AlInO3 in R3m, rhombohedral, at p = 12 GPa / r²SCAN / atomic volume: 10.3 Å³/atom
AuV in P4/nmm, tetragonal / r2SCAN+rVV10 / electronic DOS in a window of about ±0.2 eV centered on the Fermi energy: 0.596 states/eV per atom / mean Fermi velocity ⟨vF⟩: 3.929 10⁵ m/s / degree of spin polarisation around EF: 28.03 % / largest on-site spin moment: 0.828 μ_B
ZnCdMg2O4 in Amm2, orthorhombic / r2SCAN+rVV10 / harmonic mean of the directional hole effective masses: 1.012 m_0
La3GeS2 in P-3m1, trigonal / PET-OMAD-S (machine-learned potential) / ΔEf: -1.65 eV atom⁻¹